Computed values

O vacancy binding two H atoms in amorphous Ga-Zn-O (Ga:Zn = 1:5), EF = EC, 7 sampled sites capable of trapping electrons by DD-PBE0 (remark: a learned potential made the glass; not checked against measurements) → percentage of sites with q = 0 as the lowest-energy charge state 100 %
an O vacancy holding two H in amorphous Ga2O3, 8 sampled sites that can trap electrons, Fermi level at the conduction band minimum by HSE06 (relaxed in HSE06) (remark: a learned potential made the glass; not checked against measurements) → percentage of sites with q = 0 as the lowest-energy charge state 100 %
oxygen vacancy in amorphous mixed In–Zn oxide, metal ratio In:Zn = 1:5, EF = EC, 24 sampled sites capable of trapping electrons by DD-PBE0 (remark: a learned potential made the glass; not checked against measurements) → percentage of sites with q = 0 as the lowest-energy charge state 50 %, percentage of sites with q = +2 as the lowest-energy charge state 50 %
(2H)_O in low-density a-InGaZnO4 (density 5.53 g/cm³), EF = EC, 8 sampled sites capable of trapping electrons by DD-PBE0 (remark: a learned potential made the glass; not checked against measurements) → percentage of sites with q = 0 as the lowest-energy charge state 88 %, percentage of sites with q = +2 as the lowest-energy charge state 12 %
oxygen vacancy in amorphous indium–gallium–zinc oxide (In:Ga:Zn atomic ratio 4:1:1), EF = EC, 23 sampled sites capable of trapping electrons by DD-PBE0 (remark: a learned potential made the glass; not checked against measurements) → percentage of sites with q = 0 as the lowest-energy charge state 57 %, percentage of sites with q = +2 as the lowest-energy charge state 43 %
oxygen vacancy in amorphous indium–gallium–zinc oxide (In:Ga:Zn atomic ratio 2:1:3), EF = EC, 27 sampled sites capable of trapping electrons by HISS (remark: a learned potential made the glass; not checked against measurements) → percentage of sites with q = 0 as the lowest-energy charge state 56 %, percentage of sites with q = +2 as the lowest-energy charge state 44 %
oxygen vacancy in amorphous indium–gallium–zinc oxide (In:Ga:Zn atomic ratio 4:2:3), EF = EC, 23 sampled sites capable of trapping electrons by DD-PBE0 (remark: a learned potential made the glass; not checked against measurements) → percentage of sites with q = 0 as the lowest-energy charge state 57 %, percentage of sites with q = +2 as the lowest-energy charge state 43 %
oxygen vacancy in amorphous indium–gallium–zinc oxide (In:Ga:Zn atomic ratio 1:1:4), EF = EC, 24 sampled sites capable of trapping electrons by HSE06 (relaxed in HSE06) (remark: a learned potential made the glass; not checked against measurements) → percentage of sites with q = 0 as the lowest-energy charge state 54 %, percentage of sites with q = +2 as the lowest-energy charge state 46 %